Computed values

- Pt6Cu5Sb in Immm, (001) surface, 17.8 Å film: GGA-PBEsol surface energy 2.2 J/m2